Simulation summary

amorphous InGaZnO4 of low density (5.24 g/cm³), O atom (bonded to 1 In, 1 Ga and 1 Zn; 2.76 Å from the defect) at interstitial H (charge -1; as a hydroxyl; nearest metals Zn at 2.5 Å, Ga at 2.5 Å, In at 2.6 Å, In at 2.7 Å and Zn at 3.0 Å) by LAK on r²SCAN geometries (remark: such values missed their lab check; a learned potential made the glass; metals trap two of the electrons, and in HSE06 such forms are almost never as stable as charge +1; includes a lasting rearrangement of the glass; the sign means little, as η is near 1) => ¹⁷O quadrupole coupling constant (C_Q) -5.49 MHz